Computed values

With r2SCAN with HSE06 band edges, we obtain for an Ag_i center in HfO2 (#29) (remark: further charges may be stable) a zero phonon line (hole capture at charge -1) of 4.11 eV, a relaxation energy (hole capture at charge -1) of 0.98 eV, a mean phonon energy (hole capture at charge -1) of 58 meV, a lower bound on the Huang Rhys factor (hole capture at charge -1) of 17.1, a classical barrier to nonradiative capture (hole capture at charge -1) of 2.48 eV and an emission peak if radiative (hole capture at charge -1) of 3.12 eV.

With r2SCAN with HSE06 band edges, we obtain for a Eu_Ca center in Ca(SCN)2 (#15) a transition level above valence band (+1/0) of 1.14 eV and a transition level below conduction band (+1/0) of 3.46 eV.

Calculations on a vacancy of In next to a vacancy of O in InGaZnO4 (P2/m) (an ordered alloy) with PBE0 yield a binding energy (positive if they attract) (v_In(-2) + v_O(+2) → v_In–v_O(0)) of 2.26 eV and a binding energy (positive if they attract) (v_In(-3) + v_O(+2) → v_In–v_O(-1)) of 2.63 eV.

Calculations on Be on Al's site in Mg2Al2S5 (P-3m1) (in the growth that favours it most) with r2SCAN+rVV10 with HSE06 band edges (remark: further charges may be stable) yield a formation energy with Fermi level at valence band top (charge +1) of 1.06 eV, a formation energy with Fermi level at valence band top (charge 0) of 0.54 eV and a formation energy with Fermi level at valence band top (charge -1) of 1.29 eV.

With r2SCAN with HSE06 band edges, we obtain for a V_Ba center in BaNdGaO4 (#19) (in the growth that favours it most) (remark: further charges may be stable) a formation energy with Fermi level at valence band top (charge +2) of 2.97 eV, a formation energy with Fermi level at valence band top (charge +1) of 4.12 eV, a formation energy with Fermi level at valence band top (charge 0) of 3.64 eV, a formation energy with Fermi level at valence band top (charge -1) of 4.79 eV and a formation energy with Fermi level at valence band top (charge -2) of 5.99 eV.

With DFT-HSE06, we obtain for a Ga_i center in Ga4TiO8 (#12) a transition level above valence band (+3/+1) of 3.21 eV and a transition level below conduction band (+3/+1) of 1.05 eV.

Calculations on a (10-1)-oriented surface of Sr2SiTe2S2 (#11) (Sr-terminated, with Te beneath, from the bulk band edges) with r2SCAN+rVV10 yield an electron affinity of 2.81 eV.

Calculations on a (110)-oriented surface of Ca2ZnSi2O7 (#113) (terminated by half a plane of Zn, with 2 O beneath) with DFT-r2SCAN yield an outer atoms move out from slab middle (Zn) of -0.56 Å.

Calculations on an O_As center in Ca3Cu2Zn2As4 (#164) (site 2d at 1/3 2/3 0.39, in the growth that favours it most) with r2SCAN with HSE06 band edges (remark: further charges may be stable) yield a formation energy with Fermi level at valence band top (charge 0) of 2.49 eV and a formation energy with Fermi level at valence band top (charge -1) of 2.50 eV.

With r2SCAN with HSE06 band edges, we obtain for a V_O center in A-type Y2O3 (#164) (site 1a at 0 0 0) (remark: further charges may be stable) an emission width at 300 K (hole capture at charge 0) of 0.53 eV.

Calculations on TlOsOBr4 (#12) with r2SCAN+rVV10 yield a layer spacing in the crystal of 6.07 Å and a shortest contact between layers of 3.63 Å.

With r2SCAN+rVV10 with HSE06 band edges, we obtain for a F_S center in Cd4SeS3 (#31) (site 2a at 0 0.83 0.11, in the growth that favours it most) (remark: further charges may be stable) a formation energy with Fermi level in mid gap of 0.53 eV.

With DFT-r2SCAN, we obtain for a (001)-oriented surface of NiPt3B2 (#12) (PtB-terminated, with Ni beneath) an outer atoms move out from slab middle (B) of -0.61 Å and an outer atoms move out from slab middle (Pt) of 0.01 Å.

Calculations on a (010)-oriented surface of BiCuO2 (#11) (BiCuO2-terminated, with BiCuO2 beneath) with r2SCAN+rVV10 yield a tensile surface stress averaged over directions of 0.0 N/m.

With r2SCAN with HSE06 band edges, we obtain for a Si_i center in B-Ta2O5 (remark: further charges may be stable) a transition level above valence band (+4/+3) of 3.70 eV and a transition level below conduction band (+4/+3) of 0.99 eV.

Calculations on the La_Ca-H_i associate in cubic CaF2 with DFT-r2SCAN (remark: the host may rearrange around La_Ca–H_i(-2); the host may rearrange around La_Ca(-1)) yield a binding energy (positive if they attract) (La_Ca(-1) + H_i(-1) → La_Ca–H_i(-2)) of 0.17 eV.